First-principles data

| Crystal | Case | Method | Remark | Gibbs free energy of the reactant complex relative to the separated reactants at 25 °C [kJ/mol] | ΔG_TS1 relative to the sum of the isolated reactants (Si–F bond making, T = 25 °C) [kJ/mol] | Free energy of intermediate 1 (adduct) at 25 °C with respect to the separated reactants [kJ/mol] | Free energy of the Si–F bond-forming/H-transfer transition state TS2 at 25 °C relative to the reactants at infinite separation [kJ/mol] | Second-intermediate free energy referenced to the free reactants (adduct, 25 °C) [kJ/mol] | Int3 adduct free energy vs. free reactants (25 °C) [kJ/mol] |
|---|---|---|---|---|---|---|---|---|---|
| Si–O bond cleavage in SiF3-OSi(OH)3 (a cluster model of SiO2) by HF2⁻ in aqueous solution | 6 further explicit waters, etchant at 1 mol/L, associative path | LC-ωPBE-D3(BJ)/SMD//B3LYP-D4 | this method missed its lab check | 9.5 | 20.9 | -28.1 | -4.0 | -41.3 | -42.7 |